BLYP run on orthorhombic TiWN2 [Pmm2, no. 25] finished: ΔEf = -0.94 eV/atom
DFT-LDA run on rhombohedral Ge2C3 [R3m, no. 160] finished: ΔEf = 0.81 eV/atom
PET-OMat-S (machine-learned potential) run on hexagonal Cu2SnPd [P-6m2, no. 187] finished: ΔEf = 0.04 eV/atom
DFT-LDA run on trigonal ordered Ga0.625Al0.375As [P3m1, no. 156], P3m1 ordering, 12% unlike pairs (remark: doubtful: it includes the strain energy of another functional's geometry) finished: ΔEf = -0.35 eV/atom